{"compound": "TbAgTe2", "space_group": "P-421m", "method": "DFT-HSE06", "remark": "4f levels left out", "computed direct gap E_g^dir [eV]": 1.54}
{"compound": "UFe4Al8", "space_group": "I4/mmm, tetragonal", "system": "(0 0 1) surface plane", "method": "DFT-r2SCAN", "E_surf [J/m^2]": 1.9}
{"compound": "Sc2BC2", "space_group": "I4/mmm, tetragonal", "method": "a learned potential, at 300 K with vibrations, on a structure that the potential relaxed and DFT didn't", "V(300 K) from an ML potential including phonons [Å³ per atom]": 11.84}
{"compound": "BaTeSe2", "space_group": "Pm", "method": "r2SCAN+rVV10", "density [g/cm3]": 5.60, "cohesive energy [eV atom⁻¹]": 3.76, "density of states at the Fermi level [per eV per atom]": 0.06}